Simulation summary

* tetragonal Ni$_5$SiTe$_2$ in #139: r2SCAN+rVV10 Te 5p PDOS per atom integrated over occupied states 4.3, mean energy of the filled tellurium 5p states measured from the Fermi level -3.91 eV
* orthorhombic C$_5$H$_4$ClNO in #43: r2SCAN+rVV10 shifted to the HSE06 gap refractive index n$_a$ at 589 nm 1.90, refractive index n along [010] at λ = 589 nm 1.99, real part of the refractive index for E ∥ c at 589 nm 1.59
* monoclinic GaO$_4$VZn in #12: r2SCAN+U shifted to the HSE06 gap index of refraction for 589 nm light polarized perpendicular to the bc-plane 1.97, real part of the refractive index for E ∥ c at 589 nm 2.02, refractive index n along [010] at λ = 589 nm 2.14
* orthorhombic DyGa$_2$Pd in #63: r2SCAN meta-GGA cell volume per atom 18.2 Å^3/atom